Calculated properties

complex between the products NiBrCl and HCl of the gas-phase NiCl2 + HBr protolysis, spin multiplicity 3
functional: ωB97X-D3(BJ)
Ni–Cl distance (bond broken in the reaction): 2.43 Å
Mayer bond index of the Ni-Cl bond that the reaction cleaves: 0.39
H–Br distance (bond broken in the reaction): 2.85 Å
Mayer bond index of the H-Br bond that the reaction cleaves: 0.03
distance between the Ni and Br atoms that become bonded in the reaction: 2.26 Å
Mayer bond index of the Ni-Br bond that the reaction creates: 1.00

cubic Cu (space group Fm-3m), Ni_Cu–Cl_Cu defect pair, 108 atoms in the defect-free supercell
functional: r²SCAN
Ni–Cl separation in the most stable configuration found: 2.24 Å

intermediate in the insertion reaction NiCl2 + SiF2 → Ni(SiClF2)Cl in the gas phase, triplet PES, product bonds already made and reactant bonds still in place
functional: ωB97X-D3(BJ)
Ni–Cl distance (bond broken in the reaction): 2.32 Å
Mayer bond index of the Ni-Cl bond that the reaction cleaves: 0.53
distance between the Ni and Si atoms that become bonded in the reaction: 2.27 Å
Mayer bond index of the Ni-Si bond that the reaction creates: 0.83
distance between the Si and Cl atoms that become bonded in the reaction: 2.23 Å
Mayer bond index of the Si-Cl bond that the reaction creates: 0.76